Calculated properties

[GGA-PBE] rutile-type ZrO₂ in P4₂/mnm: lattice parameter a = 4.903 Å, length of lattice vector c = 3.266 Å